We ran r²SCAN+rVV10 with HSE06 band edges on Fm-3m PbS(100) on P4/nmm LaSF(001) (remark: this method missed its lab check) and found that its conduction-band offset (PbS minus LaSF) is -0.31 eV.

We ran r²SCAN+rVV10 with HSE06 band edges on a film of R-3m RbErS2(10-14) on Fm-3m PbSe(110) (remark: 4f levels left out; this method missed its lab check) and found that its conduction-band offset (RbErS2 minus PbSe) is 1.76 eV.

We ran r²SCAN+rVV10 with HSE06 band edges on a film of Cmcm TlI(010) on P6_3/mmc BaAgP(0001) (remark: this method missed its lab check) and found that its conduction-band offset (TlI minus BaAgP) is -0.76 eV.

When a film of I4/mcm TlInSe2(110) on Fm-3m K2S(111) is calculated with r²SCAN+rVV10 with HSE06 band edges (remark: this method missed its lab check), the conduction-band offset (TlInSe2 minus K2S) is -1.72 eV.